Computed values

According to r²SCAN+rVV10, non-crystalline Hf₀.₅₅Al₀.₄₅O₁.₂₂₆N₀.₃₆₆ (remark: a learned potential made the glass) has a material density of 7.278 g/cm³, an elastic modulus of 162 GPa, an average number of nearest neighbors per cation of 5.33, an average bond distance of 2.011 Å and a formation energy per atom (E_form) of -3.01 eV per atom.
At the r²SCAN+rVV10 level, non-crystalline 63.7HfO₂·25La₂O₃·11.2TiO₂ (remark: a learned potential made the glass) shows a material density of 7.497 g/cm³, an elastic modulus of 100 GPa, an average number of nearest neighbors per cation of 6.36, an average bond distance of 2.254 Å and a formation energy per atom (E_form) of -3.71 eV per atom.
According to r²SCAN+rVV10, amorphous Zn70Sn21Hf9 oxide (remark: a learned potential made the glass) has a material density of 6.318 g/cm³, an elastic modulus of 102 GPa, an average number of nearest neighbors per cation of 4.75, an average bond distance of 2.022 Å and a formation energy per atom (E_form) of -1.86 eV per atom.
At the r²SCAN+rVV10 level, non-crystalline Ge₈Se₇₇S₁₅ (remark: a learned potential made the glass) shows a material density of 3.959 g/cm³, an elastic modulus of 13.1 GPa, a mean number of nearest neighbours of 2.16, an average bond distance of 2.326 Å and a formation energy per atom (E_form) of 0.0242 eV per atom.
According to r²SCAN, a-Fe₇₂B₁₈C₁₀ (remark: a learned potential made the glass) has a material density of 7.231 g/cm³, a mean number of nearest neighbours of 11.7, an average bond distance of 2.419 Å and a formation energy per atom (E_form) of 0.0906 eV per atom.
According to r²SCAN+rVV10, non-crystalline As₃₅Sb₃₁Te₁₃Se₂₁ (remark: a learned potential made the glass) has a material density of 5.355 g/cm³, an elastic modulus of 23.2 GPa, a mean number of nearest neighbours of 2.76, an average bond distance of 2.658 Å and a formation energy per atom (E_form) of 0.0146 eV per atom.
At the r²SCAN level, a-Co₈₆Ta₁₄ (remark: a learned potential made the glass) shows a material density of 10.67 g/cm³, a mean number of nearest neighbours of 12.5, an average bond distance of 2.565 Å and a formation energy per atom (E_form) of 0.0691 eV per atom.
At the r²SCAN+rVV10 level, non-crystalline Si₀.₆₄Ca₀.₁₈Y₀.₁₈O₀.₇₄₂N₀.₆₅₈ (remark: a learned potential made the glass) shows a material density of 3.341 g/cm³, an elastic modulus of 123 GPa, an average number of nearest neighbors per cation of 4.87, an average bond distance of 2.036 Å and a formation energy per atom (E_form) of -2.31 eV per atom.